Calculated properties

In3Ga2Al3As8 in Cm, Zn substituting for Ga (site 1 of 2), 1 in 6 / MACE-MPA-0+D3(BJ) (machine-learned potential) / substitution energy: 0.49 eV
AlSBr in C2/m, #12, Mg-for-Al substitution (MgAl), 1 in 12 / rVV10 / substitution energy: 0.87 eV
Pt5Cu4 in P1, Au substituting for Cu (site 1 of 4), 1 in 16 / r²SCAN+D3(BJ)-ATM (remark: doubtful: it includes the strain energy of another functional's geometry) / substitution energy: 0.39 eV
Ru2As3P in Pm, Co substituting for Ru (next to 5 As and 1 P), 1 in 8 / PBEsol / substitution energy: 0.44 eV
InGaAs2 in I-42m, #121, Sn-for-In substitution (SnIn) (site 1 of 2), 1 in 8 / LDA (remark: doubtful: it includes the strain energy of another functional's geometry) / substitution energy: 0.75 eV
ordered inverse spinel Zn2TiO4, Ag-for-Zn substitution (AgZn) (6-fold site), 1 in 8 / HSE06 / substitution energy: 4.01 eV
pyrite-type CdO2, F-for-O substitution (FO), 1 in 16 / rSCAN (remark: doubtful: it includes the strain energy of another functional's geometry) / substitution energy: -1.62 eV
Sn5Ge5Si2 in P3m1, C substituting for Ge (site 1 of 5), 1 in 15 / PBEsol+D3(BJ) (remark: doubtful: it includes the strain energy of another functional's geometry) / substitution energy: 1.92 eV
BaLaAuTe3 in Cmcm, #63, Co-for-Au substitution (CoAu), 1 in 6 / MACE-MPA-0 (machine-learned potential) / substitution energy: 0.96 eV
Ca2TiPt3Si4 in C222, Pd substituting for Pt (4-fold site), 1 in 9 / LDA (remark: doubtful: it includes the strain energy of another functional's geometry) / substitution energy: 0.68 eV
CsPbBr3 in Cmcm, Se substituting for Br (4-fold site), 1 in 18 / LDA (remark: doubtful: it includes the strain energy of another functional's geometry) / substitution energy: 2.48 eV
Zr6CI12 in R-3, #148, Cl-for-I substitution (ClI) (3-fold site), 1 in 24 / r²SCAN / substitution energy: -0.96 eV
NbMnFeAl in F-43m, Mo substituting for Nb, 1 in 8 / PBEsol / substitution energy: 0.32 eV
RhAl3 in P42/mnm, Ge substituting for Al (2-fold site), 1 in 24 / r²SCAN+rVV10 (remark: doubtful) / substitution energy: 0.96 eV
SnGe9Si2 in P-4m2, Sb substituting for Sn, 1 in 4 / SCAN+rVV10 (remark: doubtful: it includes the strain energy of another functional's geometry) / substitution energy: 0.59 eV
α-P3N5 in C2/c, #15, As-for-N substitution (AsN) (site 2 of 3), 1 in 20 / PBEsol / substitution energy: 3.29 eV
chalcopyrite CuInSe2 in I-42d, Li substituting for In, 1 in 10 / r²SCAN / substitution energy: -0.22 eV
ZrTiCSe in P63mc, B substituting for C, 1 in 8 / PBEsol / substitution energy: 0.64 eV
stannite Cu2ZnGeS4, Pt-for-Zn substitution (PtZn), 1 in 4 / PBEsol / substitution energy: 1.97 eV
Y3Zn2Ga4 in C2/m, #12, Hf-for-Y substitution (HfY) (site 2 of 2), 1 in 9 / LDA (remark: doubtful: it includes the strain energy of another functional's geometry) / substitution energy: 0.67 eV
CdAs2 in I4_122, #98, Ta-for-Cd substitution (TaCd), 1 in 8 / LDA (remark: doubtful: it includes the strain energy of another functional's geometry) / substitution energy: 2.35 eV
SiGe in Cmc2_1, #36, Sb-for-Ge substitution (SbGe) (next to 3 Ge and 1 Si), 1 in 18 / PET-MAD-S 1.6 (machine-learned potential) / substitution energy: 0.45 eV
Ruddlesden-Popper Ba2SnO4 in I4/mmm, Br substituting for O (next to 1 Sn), 1 in 20 / HSE06 (remark: doubtful: it includes the strain energy of another functional's geometry) / substitution energy: 3.94 eV
Rb2TlInI4 in P2/m, #10, Se-for-I substitution (SeI) (next to 2 In, 3 Rb and 1 Tl), 1 in 16 / HSE06 / substitution energy: 1.66 eV